Calculated properties

Task: estimate the DFT-HSE06 result for the YRh2As2 (100) surface [#129] (film 8.3 angstroms in thickness).
Answer: density of states within about 0.2 eV of the Fermi energy 0.280 states/eV per atom

Task: estimate the DFT-PBEsol result for Mg6SSe5 [C2/m].
Answer: average volume per atom 20 Å^3/atom

Q: What does DFT-PBEsol give for Ca2AgCu2 [#15]?
A: The minimum optical phonon frequency ω_min at the Γ point (imaginary modes negative) is 78.44 1/cm.

Task: estimate the DFT-HSE06 result for a neutral F vacancy (site 3 of 5) in Li3VOF5 [P1] (30-atom cell, from the pure elements) (remark: doubtful: it includes the strain energy of another functional's geometry).
Answer: energy of formation 5.1 eV

Task: estimate the DFT (LDA) result for the B_i^{0} defect in Sn2Te3 [#166] (35 atoms per supercell).
Answer: density of states within about 0.4 eV of the Fermi energy 0.478 states/eV per atom

Q: What does DFT-HSE06 give for the Ga_Li^{0} defect in LiRh4GaO8 [#216] (56 atoms per supercell)?
A: The calculated largest energy gap near the Fermi level is 2.219 eV and the calculated highest occupied to lowest unoccupied eigenvalue gap is 0.000 eV.

Q: What does rVV10 give for SnAt2 [C2/m]?
A: The average volume per atom is 44 Å^3/atom.

Task: estimate the DFT-r2SCAN result for SnGeS3 [P21/c].
Answer: directionally averaged hole effective mass (harmonic mean) 0.700 mₑ

Task: estimate the DFT-PBEsol result for Na2LaYTe2S2 [#10] (remark: doubtful: the cell and its end members may not have kept one structure).
Answer: ΔH_mix relative to Na2LaYS4 (P2/m) and Na2LaYTe4 (P2/m) 73.71 meV atom⁻¹

Task: estimate the MACE-MPA-0 (machine-learned potential) result for BaCu2P2 [#139].
Answer: minimum optical phonon frequency ω_min at the Γ point (imaginary modes negative) 20.45 1/cm

Q: What does DFT-r2SCAN give for the YZn4Ga2 (110) surface [#65] (film 3.9 angstroms in thickness) (remark: doubtful)?
A: The workfunction is 4.3 eV.

Q: What does DFT-r2SCAN give for YRu2GeSi [I4mm]?
A: The density of states within about 0.2 eV of the Fermi energy is 0.466 states/eV per atom.